Simulation summary

AlH(N(CH3)2)2 adsorbed on Al-terminated θ-CuAl2(001); RPBE//rev-vdW-DF2 (remark: the same calculation in rev-vdW-DF2 missed its lab check on binding energies); harmonic Gibbs free energy of adsorption at 10 Pa and 200 °C 0.31 eV; harmonic Gibbs free energy of adsorption at 10 Pa and 300 °C 0.63 eV; harmonic Gibbs free energy of adsorption at 10 Pa and 400 °C 0.94 eV
cyclo[C(CHCH₂)CHCHCHCHCH] surface species on ruthenium (0001); optB88-vdW//rev-vdW-DF2 (remark: the same calculation in rev-vdW-DF2 missed its lab check on binding energies); harmonic Gibbs free energy of adsorption at 10 Pa and 200 °C -1.95 eV; harmonic Gibbs free energy of adsorption at 10 Pa and 300 °C -1.63 eV; harmonic Gibbs free energy of adsorption at 10 Pa and 400 °C -1.32 eV
Ta(CH₃O)₅ adsorbed on the (110) facet of Al₃Ta with Al as the terminating layer; RPBE//rev-vdW-DF2 (remark: the same calculation in rev-vdW-DF2 missed its lab check on binding energies; some starts fell apart, so it may be short-lived); harmonic Gibbs free energy of adsorption at 10 Pa and 200 °C 0.29 eV; harmonic Gibbs free energy of adsorption at 10 Pa and 300 °C 0.62 eV; harmonic Gibbs free energy of adsorption at 10 Pa and 400 °C 0.95 eV
cyclopentadiene adsorbed on Ni/Si-terminated NiSi(111); r²SCAN+rVV10//rev-vdW-DF2 (remark: the same calculation in rev-vdW-DF2 missed its lab check on binding energies); harmonic Gibbs free energy of adsorption at 10 Pa and 200 °C -0.84 eV; harmonic Gibbs free energy of adsorption at 10 Pa and 300 °C -0.53 eV; harmonic Gibbs free energy of adsorption at 10 Pa and 400 °C -0.24 eV
SiH₂Cl₂(ads) on Si-terminated WSi₂(112), tetragonal phase; optB88-vdW//rev-vdW-DF2 (remark: the same calculation in rev-vdW-DF2 missed its lab check on binding energies); harmonic Gibbs free energy of adsorption at 10 Pa and 200 °C 0.70 eV; harmonic Gibbs free energy of adsorption at 10 Pa and 300 °C 0.93 eV; harmonic Gibbs free energy of adsorption at 10 Pa and 400 °C 1.15 eV
HN(CH₃)₂ adsorbed on the (111) facet of CoSi₂ with Si as the terminating layer; r²SCAN+rVV10//rev-vdW-DF2 (remark: the same calculation in rev-vdW-DF2 missed its lab check on binding energies); harmonic Gibbs free energy of adsorption at 10 Pa and 200 °C -0.13 eV; harmonic Gibbs free energy of adsorption at 10 Pa and 300 °C 0.13 eV; harmonic Gibbs free energy of adsorption at 10 Pa and 400 °C 0.38 eV
CH₃Cl adsorbed on Ni-terminated δ-Ni₂Si(100) (axes b < a < c); optB88-vdW//rev-vdW-DF2 (remark: the same calculation in rev-vdW-DF2 missed its lab check on binding energies); harmonic Gibbs free energy of adsorption at 10 Pa and 200 °C 0.30 eV; harmonic Gibbs free energy of adsorption at 10 Pa and 300 °C 0.52 eV; harmonic Gibbs free energy of adsorption at 10 Pa and 400 °C 0.73 eV
AlClF₂ adsorbed on the (100) facet of RuAl with Al as the terminating layer; r²SCAN+rVV10//rev-vdW-DF2 (remark: the same calculation in rev-vdW-DF2 missed its lab check on binding energies); harmonic Gibbs free energy of adsorption at 10 Pa and 200 °C -1.71 eV; harmonic Gibbs free energy of adsorption at 10 Pa and 300 °C -1.44 eV; harmonic Gibbs free energy of adsorption at 10 Pa and 400 °C -1.17 eV
Rh(hfac)(CO)2 adsorbed on Rh(111), hfac: hexafluoroacetylacetonate; r²SCAN+rVV10//rev-vdW-DF2 (remark: the same calculation in rev-vdW-DF2 missed its lab check on binding energies; the slab's lower magnetic state isn't used); harmonic Gibbs free energy of adsorption at 10 Pa and 200 °C -2.77 eV; harmonic Gibbs free energy of adsorption at 10 Pa and 300 °C -2.45 eV; harmonic Gibbs free energy of adsorption at 10 Pa and 400 °C -2.13 eV
AlH(CH3)Cl adsorbed on Al-terminated Al3Ti(110); r²SCAN+rVV10//rev-vdW-DF2 (remark: the same calculation in rev-vdW-DF2 missed its lab check on binding energies; some starts fell apart, so it may be short-lived); harmonic Gibbs free energy of adsorption at 10 Pa and 200 °C -0.63 eV; harmonic Gibbs free energy of adsorption at 10 Pa and 300 °C -0.37 eV; harmonic Gibbs free energy of adsorption at 10 Pa and 400 °C -0.10 eV
NH₃ adsorbed on the (110) facet of Mo₅Si₃ with Si as the terminating layer; rev-vdW-DF2 (remark: this method missed its lab check on binding energies); harmonic Gibbs free energy of adsorption at 10 Pa and 200 °C 0.23 eV; harmonic Gibbs free energy of adsorption at 10 Pa and 300 °C 0.45 eV; harmonic Gibbs free energy of adsorption at 10 Pa and 400 °C 0.67 eV
CH₂CHOH on Ni(111); optB88-vdW//rev-vdW-DF2 (remark: the same calculation in rev-vdW-DF2 missed its lab check on binding energies); harmonic Gibbs free energy of adsorption at 10 Pa and 200 °C 0.25 eV; harmonic Gibbs free energy of adsorption at 10 Pa and 300 °C 0.51 eV; harmonic Gibbs free energy of adsorption at 10 Pa and 400 °C 0.77 eV
MoOBr₄ adsorbed on the Mo/N-terminated (001) surface of β-Mo₂N; r²SCAN+rVV10//rev-vdW-DF2 (remark: the same calculation in rev-vdW-DF2 missed its lab check on binding energies); harmonic Gibbs free energy of adsorption at 10 Pa and 200 °C -5.72 eV; harmonic Gibbs free energy of adsorption at 10 Pa and 300 °C -5.43 eV; harmonic Gibbs free energy of adsorption at 10 Pa and 400 °C -5.15 eV
CH3F adsorbed on Pt(111); optB88-vdW//rev-vdW-DF2 (remark: the same calculation in rev-vdW-DF2 missed its lab check on binding energies); harmonic Gibbs free energy of adsorption at 10 Pa and 200 °C 0.70 eV; harmonic Gibbs free energy of adsorption at 10 Pa and 300 °C 0.89 eV; harmonic Gibbs free energy of adsorption at 10 Pa and 400 °C 1.08 eV
CH₃OH/MoSi₂(10-11) (hexagonal phase, Si termination); optB88-vdW//rev-vdW-DF2 (remark: the same calculation in rev-vdW-DF2 missed its lab check on binding energies); harmonic Gibbs free energy of adsorption at 10 Pa and 200 °C 0.59 eV; harmonic Gibbs free energy of adsorption at 10 Pa and 300 °C 0.83 eV; harmonic Gibbs free energy of adsorption at 10 Pa and 400 °C 1.06 eV
MoOBr₄ on Mo(110); RPBE//rev-vdW-DF2 (remark: the same calculation in rev-vdW-DF2 missed its lab check on binding energies; some starts fell apart, so it may be short-lived); harmonic Gibbs free energy of adsorption at 10 Pa and 200 °C -2.89 eV; harmonic Gibbs free energy of adsorption at 10 Pa and 300 °C -2.61 eV; harmonic Gibbs free energy of adsorption at 10 Pa and 400 °C -2.33 eV
Zr(N(CH3)2)4 adsorbed on Si-terminated ZrSi2(021) (axes c < a < b); rev-vdW-DF2 (remark: this method missed its lab check on binding energies); harmonic Gibbs free energy of adsorption at 10 Pa and 200 °C -0.30 eV; harmonic Gibbs free energy of adsorption at 10 Pa and 300 °C 0.09 eV; harmonic Gibbs free energy of adsorption at 10 Pa and 400 °C 0.48 eV
CO adsorbed on Si-terminated IrSi(011) (axes b < a < c); rev-vdW-DF2 (remark: this method missed its lab check on binding energies); harmonic Gibbs free energy of adsorption at 10 Pa and 200 °C -0.31 eV; harmonic Gibbs free energy of adsorption at 10 Pa and 300 °C -0.07 eV; harmonic Gibbs free energy of adsorption at 10 Pa and 400 °C 0.17 eV
atomic chlorine adsorbed on Si-terminated NbSi₂(10-12); RPBE//rev-vdW-DF2 (remark: the same calculation in rev-vdW-DF2 missed its lab check on binding energies); harmonic Gibbs free energy of adsorption at 10 Pa and 200 °C -2.21 eV; harmonic Gibbs free energy of adsorption at 10 Pa and 300 °C -2.00 eV; harmonic Gibbs free energy of adsorption at 10 Pa and 400 °C -1.79 eV
TaF₃ adsorbed on the (10-12) facet of TaSi₂ with Si as the terminating layer; rev-vdW-DF2 (remark: this method missed its lab check on binding energies; some starts fell apart, so it may be short-lived); harmonic Gibbs free energy of adsorption at 10 Pa and 200 °C -1.74 eV; harmonic Gibbs free energy of adsorption at 10 Pa and 300 °C -1.47 eV; harmonic Gibbs free energy of adsorption at 10 Pa and 400 °C -1.21 eV
Co/Si-terminated CoSi(100) with adsorbed SiCl₄; r²SCAN+rVV10//rev-vdW-DF2 (remark: the same calculation in rev-vdW-DF2 missed its lab check on binding energies; the slab's lower magnetic state isn't used); harmonic Gibbs free energy of adsorption at 10 Pa and 200 °C 0.46 eV; harmonic Gibbs free energy of adsorption at 10 Pa and 300 °C 0.70 eV; harmonic Gibbs free energy of adsorption at 10 Pa and 400 °C 0.93 eV
Al/Rh-terminated RhAl(110) with adsorbed HN(CH₃)₂; r²SCAN+rVV10//rev-vdW-DF2 (remark: the same calculation in rev-vdW-DF2 missed its lab check on binding energies); harmonic Gibbs free energy of adsorption at 10 Pa and 200 °C 0.08 eV; harmonic Gibbs free energy of adsorption at 10 Pa and 300 °C 0.33 eV; harmonic Gibbs free energy of adsorption at 10 Pa and 400 °C 0.58 eV
Al/Co-terminated CoAl(110) with adsorbed Al(CH₃)₂F; rev-vdW-DF2 (remark: this method missed its lab check on binding energies; some starts fell apart, so it may be short-lived); harmonic Gibbs free energy of adsorption at 10 Pa and 200 °C 0.07 eV; harmonic Gibbs free energy of adsorption at 10 Pa and 300 °C 0.33 eV; harmonic Gibbs free energy of adsorption at 10 Pa and 400 °C 0.60 eV
AlH(CH₃)Cl adsorbed on Al-terminated γ-TiAl(110); r²SCAN+rVV10//rev-vdW-DF2 (remark: the same calculation in rev-vdW-DF2 missed its lab check on binding energies; the slab's lower magnetic state isn't used); harmonic Gibbs free energy of adsorption at 10 Pa and 200 °C -0.65 eV; harmonic Gibbs free energy of adsorption at 10 Pa and 300 °C -0.38 eV; harmonic Gibbs free energy of adsorption at 10 Pa and 400 °C -0.11 eV
adsorbed Br atom on Al₃Sc(111) with mixed Al–Sc termination; RPBE//rev-vdW-DF2 (remark: the same calculation in rev-vdW-DF2 missed its lab check on binding energies); harmonic Gibbs free energy of adsorption at 10 Pa and 200 °C -2.06 eV; harmonic Gibbs free energy of adsorption at 10 Pa and 300 °C -1.86 eV; harmonic Gibbs free energy of adsorption at 10 Pa and 400 °C -1.66 eV
O2 adsorbed on Al/Ir-terminated IrAl(110); optB88-vdW//rev-vdW-DF2 (remark: the same calculation in rev-vdW-DF2 missed its lab check on binding energies; some starts fell apart, so it may be short-lived); harmonic Gibbs free energy of adsorption at 10 Pa and 200 °C -0.17 eV; harmonic Gibbs free energy of adsorption at 10 Pa and 300 °C 0.07 eV; harmonic Gibbs free energy of adsorption at 10 Pa and 400 °C 0.32 eV
CO2 adsorbed on Si-terminated PtSi(011) (axes b < a < c); optB88-vdW//rev-vdW-DF2 (remark: the same calculation in rev-vdW-DF2 missed its lab check on binding energies); harmonic Gibbs free energy of adsorption at 10 Pa and 200 °C 0.62 eV; harmonic Gibbs free energy of adsorption at 10 Pa and 300 °C 0.86 eV; harmonic Gibbs free energy of adsorption at 10 Pa and 400 °C 1.09 eV
cyclo[C(CH3)CH2CH2CH2CH] adsorbed on Sc/Si-terminated ScSi(010) (axes c < a < b); optB88-vdW//rev-vdW-DF2 (remark: the same calculation in rev-vdW-DF2 missed its lab check on binding energies; the program warned about an electronic state); harmonic Gibbs free energy of adsorption at 10 Pa and 200 °C 0.30 eV; harmonic Gibbs free energy of adsorption at 10 Pa and 300 °C 0.56 eV; harmonic Gibbs free energy of adsorption at 10 Pa and 400 °C 0.81 eV
CH3CCH adsorbed on Ir(111); r²SCAN+rVV10//rev-vdW-DF2 (remark: the same calculation in rev-vdW-DF2 missed its lab check on binding energies); harmonic Gibbs free energy of adsorption at 10 Pa and 200 °C -2.05 eV; harmonic Gibbs free energy of adsorption at 10 Pa and 300 °C -1.78 eV; harmonic Gibbs free energy of adsorption at 10 Pa and 400 °C -1.51 eV
AlH₂Cl on W(110); RPBE//rev-vdW-DF2 (remark: the same calculation in rev-vdW-DF2 missed its lab check on binding energies; some starts fell apart, so it may be short-lived); harmonic Gibbs free energy of adsorption at 10 Pa and 200 °C -1.64 eV; harmonic Gibbs free energy of adsorption at 10 Pa and 300 °C -1.39 eV; harmonic Gibbs free energy of adsorption at 10 Pa and 400 °C -1.14 eV
CH₃NCH₂ on the silicon-terminated (021) surface of C49-phase TiSi₂ (lattice parameters a < c < b); rev-vdW-DF2 (remark: this method missed its lab check on binding energies); harmonic Gibbs free energy of adsorption at 10 Pa and 200 °C -0.30 eV; harmonic Gibbs free energy of adsorption at 10 Pa and 300 °C -0.02 eV; harmonic Gibbs free energy of adsorption at 10 Pa and 400 °C 0.25 eV
surface fragment Al(Me-amd)I2 on the Al/Ni-terminated (110) face of NiAl, Me-amd: N,N'-dimethylacetamidinate; r²SCAN+rVV10//rev-vdW-DF2 (remark: the same calculation in rev-vdW-DF2 missed its lab check on binding energies; some starts fell apart, so it may be short-lived); harmonic Gibbs free energy of adsorption at 10 Pa and 200 °C -0.23 eV; harmonic Gibbs free energy of adsorption at 10 Pa and 300 °C 0.11 eV; harmonic Gibbs free energy of adsorption at 10 Pa and 400 °C 0.45 eV